Calculated properties

DFT-LDA predicts that a (100)-oriented surface of orthorhombic Ag2SnTe3 (space group Imm2, no. 44) (9.1 Å slab) (remark: doubtful: it includes the strain energy of another functional's geometry) has a surface energy of 0.36 J/m2.